When In substituting for Ge (next to 6 Cu and 3 Sc) in ScCuGe [P-62m] (5.56% In) is calculated with HISS, the D(E) averaged from about 0.4 eV below to about 0.4 eV above EF is 0.133 states/eV per atom.
When Co3Ni4Al7 [P4mm, No. 99] is calculated with BLYP, the D(E) averaged from about 0.4 eV below to about 0.4 eV above EF is 0.490 states/eV per atom.